{"formula": "PtNa2H2F8", "sg": "C2/m, no. 12", "xc": "r²SCAN", "modulus of rigidity [GPa]": 18, "Young's modulus of elasticity [GPa]": 46}
{"formula": "V6O13", "sg": "C2/m", "xc": "r²SCAN", "modulus of rigidity [GPa]": 74, "Young's modulus of elasticity [GPa]": 196}